## Pca2_1 Hf₀.₅Zr₀.₅O₂(111) ferroelectric capacitor with Pt(111) electrodes under short-circuit boundary conditions, 6 cation planes thick, ordered alloy, fcc Pt strained to fit the film, abrupt single-domain model, polarization counted from cubic fluorite, with 1 O added for each outermost cation at its top interface, polarized toward the top interface
PBEsol on r2SCAN+rVV10 geometries results
remark: the same calculation in HSE06 missed its lab check; an electrode reconstructed
electron barrier height for polarization directed away from the interface: 2.29 eV
electron Schottky barrier height with polarization pointing toward the interface: 2.94 eV
hole SBH at the interface on the tail side of the polarization vector: 1.76 eV
φ_Bp at the interface where P points from the film into the electrode: 1.11 eV

## short-circuited Mo(110)/Hf₀.₅Zr₀.₅O₂(001)/Mo(110) capacitor with a polar Pca2_1 film, 8-cation-plane ordered-alloy film, bcc Mo electrodes strained to the film's in-plane lattice, abrupt monodomain model, P referenced to cubic fluorite, top electrode's interfacial plane replaced by Pt, polarization directed toward the top interface
PBEsol on r2SCAN+rVV10 geometries results
remark: the same calculation in HSE06 missed its lab check; an electrode reconstructed
electron barrier height for polarization directed away from the interface: 1.57 eV
electron Schottky barrier height with polarization pointing toward the interface: 2.87 eV
hole SBH at the interface on the tail side of the polarization vector: 2.52 eV
φ_Bp at the interface where P points from the film into the electrode: 1.23 eV

## short-circuited TiN(111)/Hf₀.₅Zr₀.₅O₂(001)/TiN(111) capacitor with a polar Pca2_1 film and Ti-terminated electrodes, 8 cation planes thick, ordered alloy, rock-salt TiN strained to fit the film, abrupt single-domain model, polarization counted from cubic fluorite, with La in place of all the outermost cations and 1/2 O removed for each outermost cation at its top interface, polarized toward the top interface
HSE06 band edges on the r2SCAN+rVV10 line-up results
remark: this method missed its lab check; sensitive to spin
electron barrier height for polarization directed away from the interface: 1.33 eV
electron Schottky barrier height with polarization pointing toward the interface: 1.39 eV
hole SBH at the interface on the tail side of the polarization vector: 4.43 eV
φ_Bp at the interface where P points from the film into the electrode: 4.37 eV

## short-circuited TiN(111)/ZrO₂(001)/TiN(111) capacitor with a polar Pca2_1 film and Ti-terminated electrodes, 8 cation planes thick, rock-salt TiN strained to fit the film, abrupt single-domain model, polarization counted from cubic fluorite, with 1/2 O added for each outermost cation at its top interface, polarized away from the top interface
TASK on r2SCAN+rVV10 geometries results
remark: the same calculation in HSE06 missed its lab check; a band edge is near the Fermi level in r2SCAN+rVV10, so carriers may spill into the film; electrons in the film probably pin an interface's barrier
electron barrier height for polarization directed away from the interface: 0.68 eV
electron Schottky barrier height with polarization pointing toward the interface: 0.10 eV
hole SBH at the interface on the tail side of the polarization vector: 4.45 eV
φ_Bp at the interface where P points from the film into the electrode: 5.03 eV

## capacitor at V = 0 (film: wurtzite Al₀.₆₇Sc₀.₃₃N (0001), both electrodes: TiN (111) with Ti termination), 8 cation planes thick, ordered alloy with zigzag chains of the rarer cation, rock-salt TiN strained to fit the film, single domain, with 1/3 O added for each outermost cation at its top interface, polarized away from the top interface
HSE06 band edges on the r2SCAN+rVV10 line-up results
remark: this method missed its lab check; the electrode is strained by up to 5.6%; an interface reacted; sensitive to spin; carriers spilled into the film in r2SCAN+rVV10, so barriers and fields reflect a pinned band edge, not the interface
electron barrier height for polarization directed away from the interface: 0.12 eV
electron Schottky barrier height with polarization pointing toward the interface: 2.14 eV
hole SBH at the interface on the tail side of the polarization vector: 4.24 eV
φ_Bp at the interface where P points from the film into the electrode: 2.22 eV

## short-circuited W(110)/Hf₀.₅Zr₀.₅O₂(001)/W(110) capacitor with a polar Pca2_1 film, 8 cation planes thick, ordered alloy, bcc W strained to fit the film, abrupt single-domain model, polarization counted from cubic fluorite, with 1/2 O removed for each outermost cation at its top interface, polarized toward the top interface
PBEsol with a finer k-mesh on r2SCAN+rVV10 geometries results
remark: the same calculation in HSE06 missed its lab check
electron Schottky barrier height with polarization pointing toward the interface: 0.97 eV

## a shorted capacitor of wurtzite AlN (0001) between Pt(111) electrodes, 8 cation planes thick, fcc Pt strained to fit the film, abrupt single-domain model, with 1/3 N removed for each outermost cation at its top interface, polarized toward the top interface
PBEsol on r2SCAN+rVV10 geometries results
remark: the same calculation in HSE06 missed its lab check; an electrode reconstructed
electron barrier height for polarization directed away from the interface: 2.92 eV
electron Schottky barrier height with polarization pointing toward the interface: 1.09 eV
hole SBH at the interface on the tail side of the polarization vector: 1.24 eV
φ_Bp at the interface where P points from the film into the electrode: 3.07 eV